Crystal	Space group	Functional	Effective density of states in the valence band at 300 K [cm^-3]	Energy offset ΔE to the next same-spin valence band [eV]	Energy distance to the opposite-spin VBM [eV]
C8H24N6NiO4	P-1	r2SCAN+rVV10	2e+20	0.22	1.26
CuTm₂B₄O₁₀	P2₁/c, no. 14	r2SCAN	1.2e+21	0.00	0.35
CeLaO₂S	P3m1, no. 156	r2SCAN	2.1e+21	2.58	2.60
Pu₃NiRb₂O₁₂	R3̄m, no. 166	r2SCAN	3.7e+19	0.49	0.37
V₂ZrMnO₆	P1, no. 1	r2SCAN+U	3.1e+20	0.08	0.82
W₂AmLiO₈	P2/c, no. 13	r2SCAN	4.8e+20	0.00	2.28
Al₃EuPb₂O₈	Pn3̄m, no. 224	r2SCAN	8.6e+20	0.00	0.30
Cs3NaCr2Cl9	P-3m1	r2SCAN+U+rVV10	6.9e+19	1.53	1.92
NpCu₂Cl₆	P2₁/c, no. 14	r2SCAN+rVV10	7e+20	0.00	0.09
CoK₂F₆	Fm3̄m, no. 225	r2SCAN+U	9.9e+20	0.01	0.43
Cr3SeI4Cl3	P3m1	r2SCAN+U+rVV10	6.2e+19	0.00	0.10
KVO(PO4)	P212121	r2SCAN+U	1.1e+21	0.00	1.86
Zn₄Eu₈Ba₅O₂₁	I4/m, no. 87	r2SCAN	2.7e+20	0.00	0.54
Cr₂P₅O₁₆	P2/c, no. 13	r2SCAN+U	1.6e+20	0.00	0.99
V₄Mn₂Na₆O₁₅	P2/c, no. 13	r2SCAN+U	5.4e+20	0.00	1.52
VWO4	I41md	r2SCAN+U	2.8e+20	0.00	1.98
Ni2GaSbO6	R3	r2SCAN+U	1.2e+21	0.00	0.04
MnNa₂KCl₆	P1, no. 1	r2SCAN+U+rVV10	8.4e+20	0.40	0.45
VCr₂AlO₆	R3, no. 146	r2SCAN+U	1e+21	0.02	1.07
Np₃PaCs₂O₁₂	P1̄, no. 2	r2SCAN	7.1e+20	0.30	0.79
WNaKCl₆	P3̄1c, no. 163	r2SCAN+U+rVV10	2.1e+20	0.00	1.23
V₂UAg₂Se₆	C2/m, no. 12	r2SCAN	8.3e+19	0.23	0.49
VCrGa₂O₆	R3, no. 146	r2SCAN+U	9.9e+20	0.00	2.15
Nb8O3(PO4)(P2O7)7	P1	r2SCAN	2.2e+20	0.10	2.39